First-principles data

DFT-LDA run on MnFeCaGe₂ in I4̄m2, tetragonal finished: energy of formation = -0.39 eV per atom
DFT (r2SCAN) run on RbH₂SI in Pmma, orthorhombic finished: energy of formation = -0.83 eV per atom
DFT (r2SCAN) run on ordered InP₀.₄As₀.₆ in Cm, monoclinic finished: energy of formation = -0.38 eV per atom
DFT-LDA run on KScS2 in P-3m1 finished: energy of formation = -1.91 eV per atom
MACE-MPA-0 (machine-learned potential) run on Ni₄MnSc in F4̄3m, cubic finished: energy of formation = -0.33 eV per atom
SevenNet-l3i5 (machine-learned potential) run on MoPd3Se8 in R-3 finished: energy of formation = -0.26 eV per atom
PET-MAD-S 1.6 (machine-learned potential) run on Hg₆SeSTe₄ in C2, monoclinic finished: energy of formation = -0.19 eV per atom
DFT-LDA run on Cs2AuCl in Cmcm finished: energy of formation = -1.29 eV per atom
DFT (r2SCAN) run on LaSCl in Pnma finished: energy of formation = -2.62 eV per atom
AM05 run on TiSi₃C₄ in R3m, rhombohedral (remark: doubtful: it includes the strain energy of another functional's geometry) finished: energy of formation = -0.14 eV per atom
optB88-vdW run on Mg3Ca in Fm-3m finished: energy of formation = -0.07 eV per atom
RPA@r2SCAN run on VSi in Pnma, orthorhombic finished: energy of formation = -0.35 eV per atom
DFT (r2SCAN) run on VMo₂C in P6₃/mmc, hexagonal finished: energy of formation = 0.02 eV per atom
DFT (PBEsol) run on Hg2Zn3S4Se in I-4m2 finished: energy of formation = -0.55 eV per atom
RPA@PBEsol run on AlCo₂Ge in P4/mmm, tetragonal (remark: doubtful: it includes the strain energy of another functional's geometry) finished: energy of formation = -0.25 eV per atom
DFT (r2SCAN) run on HfTi2ZrO8 in Imm2 finished: energy of formation = -3.57 eV per atom
rev-vdW-DF2 run on ordered Ba₀.₅Ca₀.₅Te in R3m, rhombohedral (remark: doubtful: it includes the strain energy of another functional's geometry) finished: energy of formation = -1.70 eV per atom
vdW-DF-cx run on Rh₂IrTi₃ in P4/mmm, tetragonal (remark: doubtful: it includes the strain energy of another functional's geometry) finished: energy of formation = -0.81 eV per atom
r2SCAN+SOC run on GaNb₆Ti in Amm2, orthorhombic finished: energy of formation = -0.11 eV per atom
optB88-vdW run on In₂AuAgZr₈ in C2/m, monoclinic (remark: doubtful: it includes the strain energy of another functional's geometry) finished: energy of formation = -0.24 eV per atom
DFT (PBEsol) run on Ca₆Se₃O₂ in C2/m, monoclinic finished: energy of formation = -2.03 eV per atom
DFT (r2SCAN) run on CuNb₂C in R3̄m, rhombohedral finished: energy of formation = -0.29 eV per atom
vdW-DF run on BaZnSi2N4 in I-4 (remark: doubtful: it includes the strain energy of another functional's geometry) finished: energy of formation = -0.85 eV per atom
optB88-vdW run on ordered Rb₀.₂₅K₀.₇₅BrF in Amm2, orthorhombic finished: energy of formation = -2.24 eV per atom
PET-OMAD-S (machine-learned potential) run on Pb₄MgTe₃SSe in Cm, monoclinic finished: energy of formation = -0.53 eV per atom
PET-OMAD-S (machine-learned potential) run on PbScMg₂ in P4/mmm, tetragonal finished: energy of formation = -0.28 eV per atom
DFT (PBEsol) run on Ta2W7 in P-3m1 finished: energy of formation = -0.09 eV per atom
r2SCAN+SOC run on InGaB₃As₅ in Cm, monoclinic (remark: doubtful: it includes the strain energy of another functional's geometry) finished: energy of formation = -0.03 eV per atom
BEEF-vdW run on ordered K₂Sn₀.₅Ge₀.₅SeTe in Pm, monoclinic finished: energy of formation = -0.83 eV per atom
MACE-MPA-0 (machine-learned potential) run on Al₈LaCa₃ in P3m1, trigonal finished: energy of formation = -0.37 eV per atom
optB88-vdW run on ordered Rb₀.₅K₀.₅NaSe₀.₇₅S₀.₂₅ in I4mm, tetragonal (remark: doubtful: it includes the strain energy of another functional's geometry) finished: energy of formation = -1.21 eV per atom
DFT (PBEsol) run on Ni₃CoLa₄Ca₂ in Cm, monoclinic finished: energy of formation = -0.17 eV per atom